crystal & space group & system & method & remark & result \\
\hline
trigonal Sc-Hf-Os-Ir compound Sc$_3$Hf$_3$Os$_4$Ir$_2$ & #164 & pair: Ir Os & a learned potential, in random cells that it relaxed and DFT didn't & - & MLIP ordering energy (MLIP-relaxed cells, no DFT relaxation) 3 meV/atom \\
monoclinic Si$_3$As$_4$ & #12 & - & r2SCAN & - & incompressibility 17 GPa \\
NaGaTe2 & Pmc21 & - & DD-r2SCANH with spin-orbit coupling & - & excess of the smallest direct bandgap over the fundamental bandgap at the DD-r2SCANH level 0.00 eV \\
orthorhombic cadmium scandium oxide (CdSc$_2$O$_4$) & #63 & (130)-oriented surface & r2SCAN & - & γ$_{surf}$ 1.07 J/m2 \\
hexagonal molybdenum nitride (MoN) & #187 & - & PBEsol & - & bulk resistivity at room temperature 19.8 micro-ohm cm \\
Hf2B2C & R-3m & - & PBEsol & - & bulk resistivity at room temperature 6.6 micro-ohm cm \\
wolframite-type GaTaO$_4$ & #13 & - & r2SCAN & - & clamped-ion permittivity ε$_∞$ computed with the r2SCAN functional 4.62 \\
trigonal In$_3$As$_2$P & #156 & - & r2SCAN+rVV10 & - & average volume per atom 27.2 Å3/atom \\
trigonal silver indium aluminum oxide (Ag$_2$InAlO$_4$) & #164 & - & AMSET without the carriers' screening of phonons (r2SCAN's bands fitted to HSE06's, with spin-orbit coupling) & - & POP share of the total hole scattering rate at 600 K (pure crystal) 69 %; ratio of the maximum p-type power factor along the best axis to the worst-axis power factor at the same carrier concentration (AMSET, 600 K) 2.6; p-type PF_max (AMSET, best axis, 600 K) 21.3 μW/(cm K²); hole conductivity σ$_p$ from AMSET (10¹⁹ holes/cm³, 600 K) 4 S/cm; hole mobility at p = 10¹⁹ cm⁻³ and 600 K (AMSET) 3 cm² V⁻¹ s⁻¹ \\
rhombohedral silver scandium sulfide (AgScS$_2$) & #166 & (10-17)-oriented surface & r2SCAN & perhaps lowered by a distortion & γ$_{surf}$ 0.46 J/m2 \\
trigonal manganese iron germanide (MnFe$_6$Ge$_2$) & #164 & (01-11)-oriented surface & r2SCAN & - & γ$_{surf}$ 2.13 J/m2 \\
hexagonal barium gallium nitride (Ba$_3$GaN$_3$) & #176 & temperature: 300 & r2SCAN & - & phonon thermal conductivity κ$_{ph}$ in the direction where it is highest, from the Boltzmann equation with r2SCAN at 300 K 3.29 W/(m·K); κ$_L$ (avg., isotopically pure, 300 K, r2SCAN-BTE) 2.34 W/(m·K); τ$_{4ph}$⁻¹/τ$_{tot}$⁻¹ for heat-carrying modes (r2SCAN-BTE, T = 300 K) 10.3 %; Λ$_{50}$ at 300 K (phonon BTE, r2SCAN) 22.5 nm; r2SCAN-BTE κ$_l$ ∥ a at 300 K 1.86 W/(m·K); b-axis lattice thermal conductivity at 300 K from the Boltzmann transport equation with r2SCAN 1.86 W/(m·K) \\
monoclinic Ta$_{10}$Sb$_5$As$_2$Te & #6 & - & r2SCAN+rVV10 & - & shear elastic modulus 69 GPa; elastic modulus (E) 174 GPa \\
rhombohedral sodium strontium magnesium germanide (Na$_2$SrMg$_2$Ge$_2$) & #166 & - & HSE06+D3 & - & average volume per atom 23.4 Å3/atom \\
monoclinic CaDyTiTaO$_4$N$_2$ & #7 & - & r2SCAN & - & ΔH$_f$ -2.84 eV atom⁻¹ \\
orthorhombic lutetium gold scandium sulfide (LuAu$_2$ScS$_4$) & #26 & - & r2SCANh, of the electrons alone, at long wavelengths & - & birefringence δ 0.368; optical index n 2.669 \\
triclinic Ag$_2$NOF$_7$ & #1 & - & BSE on r2SCAN & - & linear dichroism in O K-edge XAS 14.72 Mb; Bethe-Salpeter exciton binding energy E$_b$ of the first O 1s absorption peak 4.8 eV \\
rhombohedral strontium silver aluminum silicide (SrAgAl$_4$Si$_2$) & #166 & - & r2SCAN & - & ρ 3.55 g/cc; formation energy with respect to competing phases 11 meV/atom; atomisation energy per atom 3.77 eV atom⁻¹; N(E$_F$) 0.17 per eV per atom \\
tetragonal Li-Mg-Ga compound Li$_2$MgGa & #129 & - & r2SCAN & - & reflectance contrast between polarisations at 633 nm 7 points \\
rhombohedral BeAl$_3$As$_3$Te & #160 & start: r²SCAN & G₀W₀@r2SCAN & - & minimum over k of E$_c$(k) − E$_v$(k) in r2SCAN-based G0W0 2.97 eV; ΔE$_g$ (direct minus fundamental, G0W0 from r²SCAN) 0.55 eV \\
tetragonal NaAsN$_2$ (110) & #122 & - & r2SCAN+rVV10 & - & γ$_{surf}$ 1.56 J/m2 \\
MgTiN2 & I-42d & - & r2SCAN+rVV10 & - & ρ 3.35 g/cc; formation energy with respect to competing phases 149 meV/atom; atomisation energy per atom 5.56 eV atom⁻¹ \\
monoclinic KLuYSbO$_6$ & #5 & - & r2SCAN & - & shear elastic modulus 36 GPa; elastic modulus (E) 91 GPa \\
tetragonal lithium titanium oxide (LiTiO$_2$) & #115 & (001)-oriented surface & r2SCAN & - & γ$_{surf}$ 0.93 J/m2 \\
Ce2Lu10Pt3Al2Sn7O42 & P-3m1 & - & r2SCAN & - & incompressibility 199 GPa \\
α-Zr$_2$N$_2$S (0001) & - & - & r2SCAN & - & γ$_{surf}$ 1.14 J/m2 \\
CuGa2AsSe2 & I-4m2 & (001) surface & r2SCAN & may be polar & γ$_{surf}$ 1.14 J/m2 \\
monoclinic Ca$_5$(BO$_3$)$_3$F & #8 & - & r2SCAN & - & electronic dielectric constant 2.79; min ω$_{opt}$(Γ) 36 cm^-1; highest zone-centre vibrational frequency including the LO shift 1373 cm^-1 \\
monoclinic strontium tungsten oxide (Sr$_3$W$_2$O$_9$) & #15 & - & r2SCANh & - & calculated E$_g$^dir 4.17 eV; bandgap calculated with spin–orbit coupling (SOC) 4.10 eV; ρ 7.15 g/cc; formation energy with respect to competing phases 17 meV/atom \\
tetragonal scandium hafnium zirconium nitride (ScHfZrN$_3$) & #107 & - & r2SCAN & - & ρ 8.47 g/cc; formation energy with respect to competing phases 19 meV/atom; atomisation energy per atom 7.12 eV atom⁻¹; N(E$_F$) 0.23 per eV per atom \\
AgCuRh2O4 & R-3m & pair: Ag Cu & PET-MAD scaled to r2SCAN+U, in a cluster expansion on structures that the potential relaxed and DFT didn't & - & antisite concentration at 1000 K from a DFT-scaled cluster expansion of a machine-learned potential 32.4 %; chemical ordering energy from a cluster expansion fitted to a machine-learning potential and rescaled to DFT 14 meV/atom \\
hexagonal Li-Au-In compound LiAuIn & #194 & - & r2SCAN & - & shear elastic modulus 19 GPa; elastic modulus (E) 53 GPa \\